gaseous GaH2(OH2)⁺, singlet, cation of: aquadihydridogallium by ωB97X-D3(BJ) → gallium–hydrogen distance (centre to ligand) 1.527 Å, Ga-O internuclear distance 2.009 Å, bond angle ∠(H–Ga–H) 155 degrees, angle H-Ga-O 103 degrees
amorphous In-Zn mixed oxide with a molar In-to-Zn ratio of 1:5, Zn atom (bonded to 4 O; 2.82 Å from the defect) at interstitial H (charge -1; as a hydroxyl; nearest metals Zn at 2.4 Å, Zn at 2.4 Å, Zn at 2.6 Å, Zn at 2.8 Å and Zn at 2.9 Å) by r2SCAN meta-GGA (remark: such values missed their lab check; a learned potential made the glass; it may ionize in a larger cell; metals trap two of the electrons, and in HSE06 such forms are almost never as stable as charge +1; includes a lasting rearrangement of the glass) → ⁶⁷Zn quadrupole coupling constant (C_Q) 10.4 MHz, asymmetry η_Q of the quadrupole coupling tensor 0.14
gaseous IrHF2⁺, quartet, cation of: difluorohydridoiridium by PBE0-D3(BJ)//ωB97X-D3(BJ) (remark: the doublet is spin-contaminated, so the true gap may differ much) → relative electronic energy of the doublet state (quartet = 0) 0.40 eV
gas-phase reaction Nb(CH3O)5 → Nb(CH3O)3(HCHO) + CH3OH by optB88-vdW//PBE0-D3(BJ) (remark: not checked against measurements) → enthalpy of reaction at 298 K 165.5 kJ mol⁻¹
lutetium–tungsten neutral-atom pair in isolation, lowest state found, classical two-body scattering using the repulsive portion of V(R), COM collision energy by scalar-relativistic LDA (remark: not checked against measurements) → cross section for momentum transfer at an energy of 100 eV 4.92 Å², cross section for momentum transfer at an energy of 300 eV 3.36 Å², cross section for momentum transfer at an energy of 1000 eV 2.07 Å², cross section for momentum transfer at an energy of 3000 eV 1.24 Å²
pre-reactive complex for gas-phase ligand exchange between CuCl and Zn(C2H5)2 to form Cu(C2H5) and Zn(C2H5)Cl, singlet state by PW6B95-D3(BJ)//ωB97X-D3(BJ) (remark: not checked against measurements) → ΔH(298 K) relative to separated reactants -131.2 kJ mol⁻¹
free-standing ZrO2 slab (parent phase: polar orthorhombic Pca21, orientation: (100), cation layers: 8), c as the polar axis, uptake of 2 H2O per surface in a 26 Å² cell by r²SCAN+rVV10 (remark: not checked against measurements) → bulk-normalized polar displacement at the slab center (component along the bulk polarization) 97 %, magnitude of the in-plane relative cation–anion displacement in the middle of the slab 0.282 Å, out-of-plane polar displacement of cations relative to anions at the film centre (magnitude) 0.000 Å
B-Ta2O5, molybdenum in an interstitial position, using elemental reference phases for the atomic chemical potentials by r²SCAN with HSE06 band edges (remark: a lower state may be missing; an unsure finite-size correction; not checked against measurements) → ΔH_f (E_F = E_VBM + E_g/2) -1.40 eV, preferred defect charge q with the electron chemical potential at mid-gap 4 e
cyclo[C(C(CH2)(CH3))CHCHC(CH3)CHCH] adsorbed on Ru(0001) by rev-vdW-DF2 → ΔZPE of adsorption -0.1 eV, net Bader charge of the adsorbate -0.59 e, ΔWF on adsorption, 1.59 nm² per adsorbate -0.98 eV, ω_max of the adsorbate (harmonic) 3077 cm⁻¹
a-SiO2 (4.1 OH/nm²), reaction O-H* + HfCp(NMe2)3 → O-Hf(C5H5)(NMe2)2* + HNMe2 (HfCp(NMe2)3 = (cyclopentadienyl)tris(dimethylamido)hafnium) at a full inhibitor layer of 2,2,6,6-tetramethyl-3,5-heptanedione (enol) (bound by Hthd + OH* → C11H19O2* + H2O; 1.4 per nm²), A = 1.45 nm² per cell by r²SCAN+rVV10 (remark: not checked against measurements; one patch of a glass that a learned potential made; the reference layer relaxed to a lower form; the slab has a lower form) → transition-state energy relative to the separated reactants 0.40 eV, activation barrier from the adsorbed state 1.28 eV, transition-state energy difference between the inhibited and uninhibited surfaces (inhibited − uninhibited, each at its best site) 1.99 eV, ΔE, separated reactants → adsorbed products 0.10 eV, energy of the separated products relative to the separated reactants -0.23 eV
alpha-Ge, migration of the magnesium interstitial, path: the lowest for long-range travel, charge +2 by r2SCAN meta-GGA (remark: this method missed its lab check) → lowest eigenvalue of the saddle-point elastic dipole tensor relative to the orientation-averaged ground state (positive for lattice expansion) -0.8 eV, ΔP_2 (ΔP_1 ≤ ΔP_2 ≤ ΔP_3), principal values of the saddle-point elastic dipole minus the orientation-averaged ground-state dipole, positive = expansive 4.0 eV, ΔP_max, largest principal elastic dipole of the transition state after subtracting the orientation-averaged ground-state dipole (positive for dilatation of the crystal) 4.0 eV
B-site indium with a neighboring hydrogen adatom in a substrate-free single layer of h-BN by dielectric-dependent range-separated hybrid r²SCAN → favored charge state with the Fermi energy at the gap centre 0.00 e, highest accessible stable charge state q 1 e, smallest stable q (signed) -1 e
amorphous InGaZnO4 generated with a cooling rate of 270 K/ps, In atom (neighbours O at 2.04, 2.09, 2.10, 2.18 and 2.26 Å; nearest metal In at 3.13 Å; 4.93 Å from the defect) at an O vacancy (charge +1; the missing O was bonded to 2 Ga and 1 Zn; nearest metals Ga at 1.8 Å, Ga at 2.0 Å, Zn at 2.5 Å, Zn at 3.1 Å and In at 3.3 Å) by HSE06 on r²SCAN geometries (remark: not checked against measurements; a learned potential made the glass; this method's Ga and In couplings were 30 to 70% too small in two measured radicals; the isotropic part lacks core polarization; this form is never the stable one in HSE06) → isotropic hyperfine interaction with the indium-115 nucleus 67.7 MHz, A_min(¹¹⁵In) (hyperfine principal value of smallest magnitude) 65.1 MHz, intermediate-magnitude principal value of the ¹¹⁵In hyperfine tensor 65.4 MHz, strongest principal hyperfine coupling to the indium-115 nucleus 72.8 MHz
gaseous Mo(HCOO)(OH)F2 by ωB97X-D3(BJ) → total dipole moment 4.22 D
RhAl in No. 221, freestanding (111) thin film (t = 3.01 nm), 35 atomic planes thick, aluminum outermost on each side by r2SCAN meta-GGA (remark: this method missed its lab check on elements' work functions) → electron work function 4.70 eV
Ni5Al3 in No. 65, nickel vacancy, site multiplicity 2, site symmetry mmm, a < b by RPBE + dilute-defect thermodynamics (remark: the same calculation in r2SCAN missed its lab check on diffusion in compounds) → effective formation energy at 300 °C in the stoichiometric crystal 1.24 eV, Arrhenius formation energy at 300 °C in Al-rich material (0.2 at.% excess Al) 1.09 eV, Arrhenius formation energy at 300 °C in Ni-rich material (0.2 at.% excess Ni) 1.40 eV
Si–O hydrolysis (cluster: Si(OSiH3)3-OSiH3, model for: SiO2, reagent and solvent: water), +3 explicit H2O, pure H2O, associative by ωB97M-V/SMD//B3LYP-D4 (remark: this method missed its lab check; the change with temperature is unreliable) → overall free-energy barrier ΔG‡ (80 °C, largest climb from the reactants or any earlier minimum) 100.9 kJ mol⁻¹, log10 of the pseudo-first-order Eyring rate constant per bond in s⁻¹ at 80 °C in pure water -2.1, overall free-energy barrier ΔG‡ (160 °C, largest climb from the reactants or any earlier minimum) 118.1 kJ mol⁻¹, log10 of the pseudo-first-order Eyring rate constant per bond in s⁻¹ at 160 °C in pure water -1.3
vdW bilayer of InSe with zero twist angle and AbbA BccB stacking, in-plane lattice strained +1% along both axes, site letters run upward, cations lowercase and anions uppercase by rev-vdW-DF2 (remark: not checked against measurements) → VBM energy with the top-side vacuum level set to zero -5.801 eV, CBM energy referenced to the top-surface vacuum level -5.001 eV
Pca2₁ HfO2 with 6.25% Er on cation sites, compensated by vacancies on 1.56% of O sites, zero pressure, one Hf30Er2O63 SQS by DFT-LDA → mean static dielectric constant at fixed strain 21.1, static dielectric tensor component ε_11 at fixed strain, with 1 along the long axis a 18.8, clamped static relative permittivity along b 22.8, polar-axis (c) static dielectric constant, strain-clamped 21.6
amorphous Si3N4 surface with 4.3 NH2 nm⁻² and 4.3 NH nm⁻², B2H6 adsorbed, surface cell area 1.16 nm², p = 10 Pa by transition-state theory on optB88-vdW//r²SCAN+rVV10 (remark: not checked against measurements; one patch of a glass that a learned potential made; the slab has a lower form) → common logarithm of the fraction of sites occupied by the intact molecule at equilibrium at 250 °C, disregarding reactions -6.5
the gas-phase dissociation GaMe3(CO)⁺ → GaMe2(CO)⁺ + CH3 by ωB97M-V//ωB97X-D3(BJ) (remark: not checked against measurements) → 0 K dissociation energy 0.51 eV
diamond cubic Si in Fd-3m, Al on Si's site by DD-RSH-CAM (remark: may be too deep; this method missed its lab check) → (0/-) defect level above the top of the valence band 0.25 eV, (0/-) defect level below the bottom of the conduction band 0.84 eV [experimental value: Si (Fd-3m): defect level above the valence band 67 meV, or 0.067 eV (single crystal, for Al, shallow acceptor); Si (diamond, Fd-3m): defect level above the valence band 0.067 eV (single crystal, for Al, acceptor)]
InP in F-43m, ordered alloy with S on 1 of 8 P sites, neutral In8P7S cell of symmetry F-43m, in shear on (111) along [11-2], other stresses relaxed by DFT (PBEsol) → shear force per unit deformed area at 21% shear strain 2.04 GPa, shear force per unit deformed area at 24.5% shear strain 2.19 GPa, shear force per unit deformed area at 28% shear strain 2.32 GPa, shear force per unit deformed area at 31.5% shear strain 2.41 GPa, shear force per unit deformed area at 35% shear strain 2.44 GPa, shear force per unit deformed area at 38.5% shear strain 2.39 GPa
the gas-phase reaction Li(dmp) → Li + dmp, dmp: 3-dimethylaminopropyl by ωB97M(2)//PBE0-D3(BJ) (remark: not checked against measurements) → ΔH_diss(298 K) of the bond 241.0 kJ mol⁻¹
Al3Sc(100) surface in No. 221, outer planes as cut: Al2/AlSc/Al2/AlSc at depths of 0.0/2.0/4.1/6.1 Å by optB88-vdW//rev-vdW-DF2 (remark: not checked against measurements) → WF 4.47 eV
gas-phase dissociation MoO2Cl(NEt2) → MoOCl(NEt2) + O by r²SCAN-D4//ωB97X-D3(BJ) (remark: not checked against measurements; a ground state's spin is unsure) → BDE at 0 K 6.82 eV
clean W(110), reaction MoCl5 → MoCl4* + Cl* at a full inhibitor layer of acetic acid (bound by AcOH → C2H3O2* + ½ H2; 7.4 per nm²), less one molecule per cell,, surface cell area 1.48 nm², p = 10 Pa by transition-state theory on r²SCAN+rVV10 (remark: not checked against measurements; a product has no bond to the surface, and might desorb; each molecule is taken to wait as the bound ion; the adsorbed precursor is ionized, so this holds only at about one per cell; the inhibitors move aside, over an unknown barrier; the product can fall back, so it assumes a further step that takes 1 s; with estimated vibrations) → log10 of the net turnover frequency in s⁻¹ at 250 °C, neglecting competing reactions -2.5, log10 of the net turnover frequency in s⁻¹ at 400 °C, neglecting competing reactions -2.1, log10 of the net turnover frequency in s⁻¹ at 550 °C, neglecting competing reactions -3.0
CaBe2Ge2 in P4/nmm, r2SCAN structure by r²SCAN + SOC + Boltzmann transport with a constant relaxation time (remark: the same calculation in r2SCAN missed its lab check on Hall coefficients for a constant mean free path; so anisotropic that a polycrystal's value can lie far from the mean) → 295 K ordinary Hall coeff. (low field, B along a, − for electrons, + for holes) 4.38 ×10⁻¹⁰ m³/C, normal Hall coefficient at 295 K in a weak magnetic field parallel to c (negative for n-type conduction) 1.14 ×10⁻¹⁰ m³/C, directionally averaged low-field Hall coefficient R_0 at T = 295 K 3.30 ×10⁻¹⁰ m³/C
amorphous multicomponent oxide with In, Ga and Zn cations in a mole ratio of 1:2:1, O atom (neighbours Ga at 1.87 Å (which has 4 O), In at 2.05 Å (4 O), In at 2.22 Å (6 O); 2.31 Å from the defect) at an O vacancy holding one H (charge +1; as H on metal; the missing O was bonded to 3 In and 1 Ga; nearest metals In at 1.9 Å, In at 2.5 Å, In at 2.6 Å, Ga at 2.7 Å and Zn at 3.0 Å) by r²SCAN ΔSCF (remark: not checked against measurements; a learned potential made the glass; includes a lasting rearrangement of the glass; without the cell's charged background, about 0.2 eV higher per unit of positive charge) → O 1s BE shift vs. mean O BE of the defect-free film 0.22 eV
the aqueous cleavage of the Si-H bond of SiH2(GeH3)-H (a cluster model of SiGe) by HF2⁻, 3 further explicit waters, etchant at 1 mol/L, associative path by DLPNO-CCSD(T)/CBS//B3LYP-D4 plus ωB97M-V/SMD solvation (remark: this method missed its lab check) → complexation free energy at 25 °C (reactant complex minus separated reactants) 31.7 kJ mol⁻¹, ΔG‡(TS1) vs. separated reactants (Si–F formation, 25 °C) 66.0 kJ mol⁻¹, ΔG(INT) vs. separated reactants (adduct, 25 °C) 56.8 kJ mol⁻¹, ΔG‡ of TS2 (Si–H scission with H transfer, 25 °C) measured from the separated reactants 81.1 kJ mol⁻¹, Gibbs free energy of the product complex relative to the separated reactants at 25 °C -49.8 kJ mol⁻¹
the gas-phase reaction Te(OtBu)2 + H2O → Te(OH)(OtBu) + tBuOH by ωB97M-V//PBE0-D3(BJ) (remark: not checked against measurements) → enthalpy of reaction at 298 K 10.7 kJ mol⁻¹, reaction Gibbs energy, Δ_rG, at T = 298 K and p = 1 bar -2 kJ mol⁻¹, reaction Gibbs energy, Δ_rG, at T = 500 K and p = 1 bar -12 kJ mol⁻¹, reaction Gibbs energy, Δ_rG, at T = 700 K and p = 1 bar -22 kJ mol⁻¹
*CH3 → *CH2 + *H over Mo(110) by RPBE//rev-vdW-DF2 (remark: not checked against measurements) → reaction energy with each species adsorbed separately -0.20 eV